Calculated properties

Crystal & Symmetry & System & Theory & Remark & Result \\
\hline
zincblende gallium monoarsenide & F4̄3m & interstitial H complexed with a S dopant on an As site, charge +1, spin 1/2, about C3v symmetry, nucleus: Ga with 4 As at 2.44 to 2.45 Å, 5.86 Å from the atom with the most spin, mean of 3 alike & PBEsol on HSE06 geometries & this charge is never the stable one & spin density integrated over the atom's Voronoi cell 0.006 electrons \\
diamond-cubic germanium & Fd3̄m & substitutional Si impurity complexed with a substitutional S impurity, at the measured lattice, charge +1, spin 1/2, about Cs symmetry, nucleus: Ge with 4 Ge at 2.44 to 2.45 Å, 6.09 Å from the atom with the most spin & r²SCAN on HSE06 geometries & - & spin density integrated over the atom's Voronoi cell 0.025 electrons \\
zincblende Si₀.₅Ge₀.₅ & F4̄3m & Ni dopant on a Si site, an ordered alloy, charge +1, spin 1/2, about C3v symmetry, nucleus: Ni with 4 Ge at 2.31 to 2.35 Å, part of the defect and with the most spin & HSE & sensitive to the k-mesh & spin density integrated over the atom's Voronoi cell 0.688 electrons; s-orbital spin population in the atom's PAW sphere 0.002 electrons; p-projected spin magnetization within the atom's PAW sphere 0.036 electrons; integrated d spin density inside the atomic PAW sphere 0.544 electrons \\
monoclinic HfO2 & P21/c & Sc on Hf's site next to Ti on Hf's site, charge 0, spin 1/2, about C1 symmetry, nucleus: Sc with 7 O at 2.12 to 2.32 Å, part of the defect, 2.19 Å from the atom with the most spin & HSE & a lower, rearranged state exists & spin density integrated over the atom's Voronoi cell -0.008 electrons; s-orbital spin population in the atom's PAW sphere -0.001 electrons; p-projected spin magnetization within the atom's PAW sphere -0.002 electrons; integrated d spin density inside the atomic PAW sphere -0.008 electrons \\
ordered Hf₀.₅Zr₀.₅O₂ & Pc & Ti dopant on a Hf site complexed with a F dopant on an O site, polar orthorhombic phase, Hf and Zr in alternate (001) planes, charge -1, spin 1, on the O site with 2 Hf and 1 Zr at a mean 2.11 Å, about C1 symmetry, nucleus: F with 1 Ti at 2.19 Å, 1 Hf at 2.23 Å, 1 Zr at 2.24 Å and 1 O at 2.47 Å, part of the defect, 2.19 Å from the atom with the most spin & PBEsol on HSE06 geometries & - & spin density integrated over the atom's Voronoi cell 0.032 electrons \\
4H-carborundum & - & C vacancy complexed with a S dopant on a C site, 4H polytype, charge +1, spin 1/2, on the hexagonal site of C and the quasi-cubic site of C, about Cs symmetry, nucleus: Si with 4 C at 1.87 to 1.90 Å, 3.07 Å from the atom with the most spin, mean of 2 alike & PBEsol on HSE06 geometries & - & spin density integrated over the atom's Voronoi cell 0.013 electrons \\
c-elemental silicon & - & substitutional Pt impurity complexed with a substitutional Ga impurity, charge 0, spin 1/2, about Cs symmetry, nucleus: Si with 3 Si at 2.34 to 2.36 Å and 1 Ga at 2.39 Å, 4.01 Å from the atom with the most spin & r²SCAN on HSE06 geometries & - & spin density integrated over the atom's Voronoi cell 0.042 electrons \\
tetragonal hafnium(IV) silicate (HfSiO₄) & I4₁/amd & P dopant on a Si site complexed with a P dopant on a Si site, charge -1, spin 1/2, about C1 symmetry, nucleus: Si with 4 O at 1.61 to 1.63 Å, 5.48 Å from the atom with the most spin & DD-PBE0 on HSE06 geometries & this charge is never the stable one & spin density integrated over the atom's Voronoi cell 0.001 electrons \\